First-principles data

ZnSnO3 in the amorphous state, reaction Zn-O + H2O → Zn-OH + H-O of one molecule with one Zn-O bond, one typical site with d(Zn–O) = 1.99 Å, CN(attacked Zn) = 4 O, CN(leaving O) = 4 Zn, ∠Zn–O–Zn = 90°, 109° and 113° to this bond by r²SCAN+rVV10 (remark: not checked against measurements; a learned potential made the glass; other bonds change too; the search is unsure in glasses with a metal; the energy may include a settling of the glass) -> insertion energy of the intact molecule from the gas phase to a site beside the bond in the empty glass -0.38 eV